Ni6MgAsP3 (Amm2); DFT-PBEsol; atomic volume: 12 Å³/atom
Mo2ZrHfO10 (P-1); TPSSh (remark: doubtful: it includes the strain energy of another functional's geometry); excess enthalpy over a mechanical mixture of C2/c ZrMoO5 and C2/c HfMoO5: -0.330 meV atom⁻¹
Mo4Ta5 (P-3m1), Nb(Ta) (site 3 of 3), 1 in 20; r²SCAN+SOC; electronic DOS in a window of about ±0.4 eV centered on the Fermi energy: 0.791 states/eV per atom
Ni2Al2Se5 (P-3m1), sheet, 1 layer; DFT (LDA) (remark: not the ground state; doubtful); workfunction: 4.2 eV
Sn6V6Hf (10-11) (P6/mmm), 12.4 Å film; DFT-PBEsol; calculated bandgap energy: 0.0 eV
YBi3C6N12 (R3); DFT-r2SCAN; electron effective mass: 0.79 m₀
Zn2PdTa (P4/mmm), neutral Zn(Ta), 32-atom cell, from the pure elements; DFT-PBEsol; formation energy: 0.3 eV
L12 NiFe3 (1 1 1), 8.0 Å film; SevenNet-l3i5 (machine-learned potential); surface energy: 1.5 J m-2